First-principles data

| formula | space group | theory | mean Sr–neighbor distance (2 nearest neighbors) [angstrom] |
|---|---|---|---|
| Ba3SrAu2O | Immm | r2SCAN | 2.496 |
| Ba3SrSb4H4 | P1 | PBEsol | 3.011 |